Calculated properties

compound & space group & method & result \\
\hline
CsGaUS4 & P21/m & HSE06 hybrid DFT & calculated least direct gap 2.33 eV \\
AgScGeS3 & Cmcm & r2SCAN meta-GGA & field gradient Vzz (Ge) -7.47 ×10²¹ V/m²; field gradient's asymmetry (Ge) 1; quadrupole coupling size (Ge) 35.4 MHz; highest NQR line (Ge) 5.40 MHz \\
Cd$_{2}$TlK$_{2}$F$_{7}$ & I4/mmm & r²SCAN shifted to the HSE06 gap & onset of direct absorption at 1 per μm 6.36 eV; calculated onset above band gap 0.59 eV; onset of direct absorption at 10 per μm 6.42 eV; direct absorption at 589 nm 0.00 per μm; efficiency of an ideal solar cell 0.5 μm thick by direct absorption 0.0 % \\
Al$_{6}$La & P4/nbm & r2SCAN meta-GGA & formation energy -0.21 eV per atom \\
C10H13NaO9 & P-1 & r²SCAN+rVV10 & shear modulus 6.2 GPa; Young's modulus 16.5 GPa; Poisson ratio 0.34; density 1.72 g/cm³; hydrostatic bulk modulus 14.2 GPa; universal anisotropy index 13 \\
Ba2ZnBiAs & Cmc21 & HSE06 hybrid DFT & calculated least direct gap 0.14 eV; calculated band gap with spin-orbit coupling 0.00 eV \\
Al$_{4}$Ba$_{3}$O$_{9}$ & P$\bar{1}$ & r2SCAN meta-GGA & elastic constant (C24) -9.7 GPa; elastic constant (C25) -10.4 GPa; elastic constant (C26) 1.8 GPa; elastic constant (C34) -5.5 GPa; elastic constant (C35) 6.3 GPa; elastic constant (C36) -5.0 GPa \\
IrLa$_{6}$Sb$_{2}$ & P$\bar{6}$2m & r²SCAN+rVV10 & volume 31.0 Å³ per atom \\
RuBaOF$_{4}$ & Pbcm & r2SCAN meta-GGA & volume 14.1 Å³ per atom \\
C$_{9}$H$_{24}$Cl$_{2}$N$_{2}$O & P$\bar{1}$ & r²SCAN+rVV10 & bulk modulus 13 GPa \\
InAu$_{6}$Mn$_{2}$ & C2/m & r2SCAN meta-GGA & mean Bader charge (Mn) 1.04 e; mean Bader charge (Au) -0.49 e; mean Bader charge (In) 0.89 e \\
ZrCdCl$_{6}$ & P$\bar{3}$1m & r²SCAN + spin-orbit coupling & valence spin splitting 0.00 meV; valence spin splitting coefficient α 0.00 eV Å; conduction spin splitting 0.00 meV; conduction spin splitting coefficient α 0.00 eV Å \\
Pt$_{12}$Ni$_{3}$Fe & P4/mmm & r2SCAN meta-GGA & calculated band gap with spin-orbit coupling 0.00 eV \\
MoO$_{9}$HS$_{2}$ & P2$_{1}$/c & r²SCAN+U+rVV10 & calculated least direct gap 3.23 eV \\
Ru$_{5}$Mn & Cm & r2SCAN meta-GGA & volume 13.5 Å³ per atom \\
VRbCs$_{2}$Br$_{6}$ & Fm$\bar{3}$m & r²SCAN+U+rVV10 & field gradient Vzz (Cs) 0.31 ×10²¹ V/m²; field gradient's asymmetry (Cs) 0.00; quadrupole coupling size (Cs) 0.026 MHz; highest NQR line (Cs) 0.006 MHz; field gradient Vzz (Rb) 0.00 ×10²¹ V/m²; field gradient Vzz (V) 7.31 ×10²¹ V/m² \\